Computed values

[DFT-r2SCAN] AuCaO2 (C2/m, monoclinic): vt (polycrystal) = 2.268 km/s, elastic-constant Debye temperature TD = 313.2 K
[DFT-PBEsol] Br3Cl3Cs2Te (Cm, monoclinic) (remark: doubtful: it relaxed to a cell whose proportions differ from the given one's by over 8%): vt (polycrystal) = 1.236 km/s, elastic-constant Debye temperature TD = 126.4 K
[DFT-r2SCAN] Al6AsN5 (P31m, trigonal): vt (polycrystal) = 5.427 km/s, elastic-constant Debye temperature TD = 786.0 K
[PET-OMAD-S+D3(BJ) (machine-learned potential)] Al2AsNa6P3 (Cm, monoclinic): vt (polycrystal) = 2.581 km/s, elastic-constant Debye temperature TD = 310.4 K
[DFT-PBEsol] ScAlPAs (Cm): vt (polycrystal) = 1.862 km/s, elastic-constant Debye temperature TD = 218.5 K
[DFT-r2SCAN] Au2SiBi2 (P21/m): vt (polycrystal) = 1.086 km/s, elastic-constant Debye temperature TD = 124.8 K
[rev-vdW-DF2] Ba3SeTe2 (Immm): vt (polycrystal) = 2.032 km/s, elastic-constant Debye temperature TD = 194.2 K
[PET-OMat-S (machine-learned potential)] N6Nb5Ta (P-62m, hexagonal): vt (polycrystal) = 4.371 km/s, elastic-constant Debye temperature TD = 653.3 K